orthorhombic Ba₂CaO₃ (Immm, #71) by DFT-PBEsol → bulk modulus B 82 GPa
L12 CrPt3 (Pm-3m), (311) surface, 7.0 Å film by DFT-PBEsol → electronic DOS in a window of about ±0.2 eV centered on the Fermi energy 1.246 states/eV per atom, spin polarisation in the vicinity of the Fermi level 43.53 %
Zr4NiP (P4/mcc), (101) surface, 6.1 Å film by DFT-HSE06 (remark: doubtful: it includes the strain energy of another functional's geometry) → surface energy 1.83 J m-2
tetragonal ScTi₂Ru₃ (P4/mmm, #123), Ni at the Ru position (next to 6 Ru and 8 Ti), on 1 of 12 sublattice sites by DFT-HSE06 → electronic DOS in a window of about ±0.4 eV centered on the Fermi energy 0.238 states/eV per atom
RbAuTe (P63/mmc), K substituting for Rb, 1 in 8 by rSCAN → calculated highest occupied to lowest unoccupied eigenvalue gap 0.000 eV
cubic TiMnFe₄ (F4̄3m, #216), neutral Fe-site vacancy, relative to the pure elements, supercell of 24 atoms by DFT-PBEsol (remark: doubtful) → formation enthalpy 2.35 eV
Zr2TiAl (Fm-3m), (110) surface, 4.8 Å film by DFT-HSE06 → calculated bandgap energy 0.00 eV
Mg6SnO8 (Fm-3m), S substituting for O (6-fold site), 12.5% S by DFT-r2SCAN → calculated widest band gap in the vicinity of the Fermi level 3.748 eV, calculated highest occupied to lowest unoccupied eigenvalue gap 3.748 eV
orthorhombic SrZnO₂(100) surface (Pna2₁, #33), 9.4-Å-thick slab by HISS (remark: doubtful: it includes the strain energy of another functional's geometry) → surface energy 0.76 J m-2
ilmenite-type ZnSiO3 (R-3), Pb substituting for Zn, 1 in 14 by DFT-HSE06 → calculated widest band gap in the vicinity of the Fermi level 3.862 eV, calculated highest occupied to lowest unoccupied eigenvalue gap 3.862 eV
rhombohedral Fe₂Co₅Pt (R3m, #160), Al at the Co position (next to 6 Co and 6 Fe), dopant: Al, 5% by DFT-r2SCAN → electronic DOS in a window of about ±0.4 eV centered on the Fermi energy 0.836 states/eV per atom, spin polarisation in the vicinity of the Fermi level -66.86 %, cell spin magnetic moment 58.29 Bohr magnetons, maximum local spin moment 2.999 Bohr magnetons
trigonal MgCdSSe (P3m1, #156), neutral H at an interstitial site, 48-atom supercell by DFT-HSE06 → calculated widest band gap in the vicinity of the Fermi level 1.814 eV, calculated highest occupied to lowest unoccupied eigenvalue gap 0.000 eV
Pb4SSeTe2 (P2/m) by DFT-HSE06 → calculated widest band gap in the vicinity of the Fermi level 1.005 eV, calculated highest occupied to lowest unoccupied eigenvalue gap 1.005 eV
monoclinic Rb₂Ag₂ZrS₂Se₂ (C2, #5), Ti at the Zr position, on 1 of 4 sublattice sites by DFT-r2SCAN → ΔE_sub 0.44 eV
tetragonal Rh₄PdAl₅(110) surface (P4/mmm, #123), 6.3-Å-thick slab by rev-vdW-DF2 (remark: doubtful: it includes the strain energy of another functional's geometry) → surface energy 1.96 J m-2
rhombohedral SrCu₃(112̄0) surface (R3̄m, #166), 8.3-Å-thick slab by N12-SX → electronic DOS in a window of about ±0.2 eV centered on the Fermi energy 0.355 states/eV per atom
tetragonal LaScV₂O₈ (I4̄m2, #119) by DFT-HSE06 → isotropic shear modulus μ (Hill approximation) 43.60 GPa, polycrystalline Young's modulus (Hill) 117.5 GPa, excess enthalpy over a mechanical mixture of I41/amd LaVO₄ and I41/amd ScVO₄ 63.61 meV atom⁻¹, Poisson's ratio νH in the Hill approximation 0.348, longitudinal sound velocity vl (polycrystalline) 6.617 km s⁻¹, transverse sound velocity vt of the polycrystalline aggregate 3.198 km s⁻¹
wurtzite CdS, Te at the Cd position, on 1 of 24 sublattice sites by DFT-HSE06 → calculated widest band gap in the vicinity of the Fermi level 1.310 eV, calculated highest occupied to lowest unoccupied eigenvalue gap 1.310 eV [expt.: undoped CdS (wurtzite, P63mc): band gap = 2.42 eV (at Γ)]
orthorhombic Ta₃VCu₂ (Amm2, #38) by DFT-r2SCAN → avg. distance from Ta to its 14 NNs 2.917 Å
tetragonal Sc₃AuAl₂ (P4/mmm, #123) by DFT-PBEsol → mean atomic volume 18.9 A^3/atom
monoclinic Pb₂SO₄F₂ (C2/c, #15), Se at the F position, on 1 of 8 sublattice sites by DFT-r2SCAN (remark: doubtful: two programs disagree under PBEsol) → maximum local spin moment 0.578 Bohr magnetons
SnGe3STe3 (Pm) by SG4 → mean atomic volume 25.6 A^3/atom
orthorhombic WMoSe₃Te (Pmm2, #25), S at the Se position (site 2 of 3), on 1 of 12 sublattice sites by r2SCAN+D3(BJ) → a 3.351 Å, length of lattice vector b 13.36 Å, c lattice constant 5.795 Å, average of the 3 shortest interatomic distances from the doping site 2.418 Å, per-atom volume change ΔV/V0 -0.735 %
tetragonal ZnGa₂SiAs₄ (I4̄2m, #121) by rSCAN → mean atomic volume 22.2 A^3/atom
Cd4SnSe5 (C2/m), neutral Sn-on-Se antisite (site 1 of 3), 30-atom cell by DFT-r2SCAN → average outward displacement of the defect's nearest neighbors 0.024 Å, maximum displacement of a host atom from its unrelaxed position 0.232 Å
triclinic BaBiO₃ (P1̄, #2), Se at the Bi position (site 2 of 2), on 1 of 6 sublattice sites by PET-OMAD-S (machine-learned potential) → ΔE_sub 0.92 eV
orthorhombic Pt₂B(010) surface (Pnnm, #58), 13.9-Å-thick slab by vdW-DF3-opt1 (remark: doubtful: it includes the strain energy of another functional's geometry) → surface energy 2.29 J m-2
monoclinic Zn₃SSe₂ (Cc, #9) by r2SCAN+D3(BJ) → calculated widest band gap in the vicinity of the Fermi level 2.102 eV, calculated highest occupied to lowest unoccupied eigenvalue gap 2.102 eV
monoclinic Ca₂MnBr₆ (C2/m, #12) by SCAN → maximum local spin moment 4.529 Bohr magnetons
rhombohedral Cs₃Rb₂CuBi₂ (R3̄m, #166) by DFT-PBEsol → electron band mass 0.14 m₀
triclinic Sc₅Ir₃ (P1̄, #2), neutral H at an interstitial site, 32-atom supercell by DFT-r2SCAN → maximum displacement of a host atom from its unrelaxed position 0.057 Å
rhombohedral Mg₂YPd₄Al(112̄0) surface (R3̄m, #166), 6.8-Å-thick slab by DFT-PBEsol → electronic DOS in a window of about ±0.2 eV centered on the Fermi energy 0.480 states/eV per atom